SbSe2 (C2/m, No. 12), (001) biaxial strain, ε = +1% / PBEsol+D3(BJ) / calculated smallest direct gap: 0.786 eV
C6H12CuN2O8 (P-1) / HSE06+D3(BJ) / calculated band gap: 4.13 eV